Simulation summary

Ce4C2Cl5 [Immm] / r2SCAN+rVV10 / net moment 0.00 μB per atom
Cs5GdS4 [P-4m2] / GGA-PBE / volume 46.1 Å³ per atom
MgB2N2 [R-3m] / r²SCAN / energy of formation -0.69 eV per atom
Al(NO3)(SeO3)·6H2O [R3] / r2SCAN+rVV10 / net moment 0.00 μB per atom
rhodium vanadate [Pmmn] / HSE06 with spin-orbit coupling / excess of the least direct gap over the band gap by HSE06 with spin-orbit coupling 0.15 eV / narrowing of HSE06's band gap by spin-orbit coupling -0.01 eV
tetragonal VIr / GGA-PBE / bulk modulus 276 GPa
Rb3Cr4O12 [R3] / r2SCAN+U / largest atomic moment 2.42 μB / magnetisation 0.00 T / lead of parallel spins over the best other order -3 meV per magnetic atom
Ba6Dy3GaO12 [P2/c], compare: mixture / GGA-PBEsol (remark: 4f levels left out) / volume in PBEsol 16.54 Å³ per atom / formation energy in PBEsol -2.915 eV per atom